clean Si(001)-2×1, reaction PH3(g) → PH2* + H* (dissociative adsorption; PH2 goes to the Si atom and H to the Ga atom) at the two atoms of one dimer (bare Si and bare Ga), 2.36 nm² cell by transition-state theory on HSE06-D3(BJ)//r²SCAN+rVV10 (remark: r2SCAN+rVV10 missed its lab check on barriers; the adsorbed state is at another site) -> base-10 logarithm of the rate constant (s⁻¹) at 400 °C, with the adsorbed state as the initial state 3.9, base-10 logarithm of the rate constant (s⁻¹) at 600 °C, with the adsorbed state as the initial state 5.9, base-10 logarithm of the rate constant (s⁻¹) at 800 °C, with the adsorbed state as the initial state 7.2, base-10 logarithm of the rate constant (s⁻¹) at 1000 °C, with the adsorbed state as the initial state 8.1
bixbyite In2O3 in No. 206, N_O-N_O, charge +3, spin 1/2, about C1 symmetry, nucleus: O with 4 In at 2.12 to 2.23 Å, 2.82 Å from the atom with the most spin by DD-PBE0 on HSE06 geometries -> ¹⁷O isotropic hyperfine coupling constant -0.39 MHz, electron–nuclear dipolar coupling constant T for ¹⁷O (A∥ = A_iso + 2T) -4.05 MHz, electric quadrupole interaction constant eQV_zz/h of O-17 -1.75 MHz, ∫(ρ↑ − ρ↓) dV over the atom's Voronoi cell 0.023 electrons